Calculated properties

compound, symmetry, theory, result
ScHf5, P-62m, r²SCAN, average volume per atom 23 A^3/atom
MoSn2Se6, C2/m, r2SCAN+rVV10+SOC, density of states within about 0.2 eV of the Fermi energy 0.305 states/eV per atom; maximum local spin moment 1.689 μB; maximum absolute local orbital moment 0.047 μB